Computed values

CaO2 (Immm) by r2SCAN (remark: without LO-TO splitting) → highest phonon wavenumber at q = 0 (without LO–TO splitting) 901 1/cm
Ba5B4O10F2 (C2/c) by r2SCAN → strongest infrared line wavenumber 1353 1/cm, intensity of the strongest IR band 2655 km/mol, combined IR intensity of all vibrational modes 13452 km/mol, highest longitudinal-optic (LO) polar mode frequency 1430 1/cm